First-principles data

r2SCAN+rVV10 run on atomic F adsorbed on bare diamond(100), with symmetric dimers (2×1), coverage 0.99 per nm² finished: shortest bond from adsorbate F to surface C = 1.37 Å